Simulation summary

gas-phase silylation Hf(N(CH3)2)3Cp + SiH4 → Hf(N(CH3)2)3(SiH3) + CpH / PBE0-D3(BJ)//ωB97X-D3(BJ) (remark: not checked against measurements) / activation enthalpy at 298 K relative to the separated reactants on the singlet surface 217.2 kJ/mol